Calculated properties

At the r2SCAN+rVV10 level, Mo2SbAs3Te4 (space group P3m1) shows an average volume per atom of 26.9 Å3/atom.